Computed values

Calculations on orthorhombic LaScO3 [Pnma] with SevenNet-0 (machine-learned potential) yield a ΔE_f of -3.58 eV per atom.
With DFT (PBE), we obtain for zinc-blende Sn0.5Ge0.5 a ΔE_f of 0.03 eV per atom.
With DFT (PBE), we obtain for ScGaAl4N6 [P3m1] a ΔE_f of -1.24 eV per atom.
With PET-OMat-S (machine-learned potential), we obtain for Ru4Ge3Pb [R3] a ΔE_f of 0.02 eV per atom.